First-principles data

InGaAsSb [Pmm2] was studied in PET-OMAD-S (machine-learned potential), where its volume equals 28.4 Å³/atom.

Co2CSe [Pmn21] was studied in GGA-PBE, where its volume equals 12.0 Å³/atom.

Ba2SrTi3O9 [Cm] (+2.25% biaxial strain in the (001) plane) was studied in SevenNet-l3i5 (machine-learned potential), where its volume equals 13.5 Å³/atom.

MgCo2O4 [Pmmn] was studied in r²SCAN, where its volume equals 9.5 Å³/atom.

Within GGA-PBE, ordered Sn1.5Ge1.5As4 [R-3m] is found to have a volume of 25.5 Å³/atom.

Within GGA-PBE, ordered Mg0.5Cd0.5S [P3m1] is found to have a volume of 24.6 Å³/atom.

Within GFN1-xTB (tight binding), ordered Si0.125Ge0.875 [Pmm2] is found to have a volume of 24.0 Å³/atom.

ordered Hf0.25Ti0.75O2 [C2/m] (uniaxial strain ε = -0.75% along [001]) was studied in PET-OMat-S+D3(BJ) (machine-learned potential), where its volume equals 11.0 Å³/atom.

ordered FeSe0.5Te0.5 [Pmmn] (uniaxial strain ε = -2.4% along [001]) was studied in SevenNet-0 (machine-learned potential) (remark: doubtful: it relaxed to a cell whose proportions differ from the given one's by over 8%), where its volume equals 16.7 Å³/atom.

Within PET-OMat-S (machine-learned potential), Au2HgSi [P-6m2] (at 0.5 GPa) is found to have a volume of 20.5 Å³/atom.

TiBiFe2O6 [R3] (uniaxial strain ε = -1.5% along [0001]) was studied in GGA-PBEsol (remark: not the ground state), where its volume equals 11.4 Å³/atom.

Ti3HfCAs3 [R3m] was studied in GGA-PBE, where its volume equals 16.1 Å³/atom.